## Cl1 Er1 Mo1 O4 in C2/m, $\mathrm{S_{Cl}}$, in the growth that favours it most
r2SCAN with HSE06 band edges results
ΔE$_f$(q = +2) with the Fermi energy at the VBM: -0.73 eV
ΔE$_f$(q = +1) with the Fermi energy at the VBM: 0.00 eV

## Ru(0001) on AlPO4(10−12) (berlinite structure)
r2SCAN+rVV10 results
remark: this method failed a lab check: a work of adhesion's change between two substrates
W$_{sep}$: 1.00 J/m^2
work of adhesion (lesser of the work of separation and twice the metal surface energy): 1.00 J/m^2
contact angle (CA): 134 degrees

## InAlN (18.75% In)/InGaN (6.25% In) heterojunction, coherently strained to (0001)-oriented ZnO
HSE06+SOC results
remark: this method failed a lab check: barrier for holes
valence band step from In$_{0.0625}$Ga$_{0.9375}$N to In$_{0.1875}$Al$_{0.8125}$N: -0.369 eV

## Al2 Ir1 in Pnma, iridium-193 Mössbauer spectra
DFT-r2SCAN results
QS(Ir): -3.84 mm/s
Ir-site V$_{zz}$: -24.8 ×10²¹ V/m²
(V$_{xx}$ − V$_{yy}$)/V$_{zz}$ at the Ir site: 0.10